Calculated properties

We ran r²SCAN+D3(BJ)-ATM on Hg₂ZnMg₃O₆ [Pm, No. 6] and found that its enthalpy of mixing ΔH_mix from the R3̄m end members Zn₂HgO₃ and Mg₂HgO₃ is -0.958 meV atom⁻¹.